Formula & Space group & Case & experiment & Method & Remark & Surface energy γ [J/m^2] \\
\hline
FeCoNi2 & Pmmm & (110) surface, 4.0 Å film & - & EAM (force field) & - & 1.7 \\
SiC & P63/mmc & (11-20) surface, 7.1 Å film & SiC (hexagonal, P63mc): mean surface energy 3 J/m² & non-SCC DFTB (tight binding) & - & 1.6 \\
ZnSiN$_2$ & R3m & (11-20) slab, 7.7 Å film & - & PBEsol+D3(BJ) & doubtful: it includes the strain energy of another functional's geometry & 1.9 \\
CrCoSi$_2$ & P2$_1$ & (100) slab, 13.7 Å film & - & DFT-PBE & - & 2.4 \\
FeNiGe2 & Pmn21 & (010) surface, 5.5 Å film & - & PET-OMat-S (machine-learned potential) & - & 1.8 \\
Mo$_2$WSi$_6$ & C222 & (001) slab, 13.2 Å film & - & DFT-PBEsol & - & 2.2 \\
MoWTa & Fmm2 & (110) slab, 5.3 Å film & - & EAM (force field) & - & 2.6 \\
WMo2 & Fmmm & (010) surface, 6.7 Å film & - & SevenNet-l3i5 (machine-learned potential) & - & 2.6 \\
MnP-type RuP & - & (100) slab, 5.5 Å film & - & PET-MAD-S 1.6 (machine-learned potential) & - & 2.3 \\
MnCdTe$_2$ & P-3m1 & (10-10) slab, 7.3 Å film & - & DFT-PBEsol & not the ground state; doubtful: it includes the strain energy of another functional's geometry & 0.4 \\
TiZrN & Cmmm & (010) slab, 15.4 Å film & - & DFT-PBE & - & 2.4 \\
Sn$_2$Ni$_3$Ag$_2$ & Cm & (010) slab, 6.0 Å film & - & MACE-MPA-0 (machine-learned potential) & - & 0.9 \\
PdSe$_2$ & Pa-3 & (010) slab, 6.3 Å film & - & optB86b-vdW & doubtful: it includes the strain energy of another functional's geometry & 0.5 \\
MnLaSi$_2$ & Cmcm & (001) slab, 8.0 Å film & - & DFT-PBEsol & - & 1.6 \\
VNbBi$_2$O$_8$ & I-4m2 & (100) slab, 7.4 Å film & - & DFT (r2SCAN) & - & 0.4 \\
zinc-blende GaP & F-43m & (110) slab, 15.4 Å film & surface energy 1.9 J/m² (zinc-blende, (110) face) & MACE-MPA-0 (machine-learned potential) & - & 0.7 \\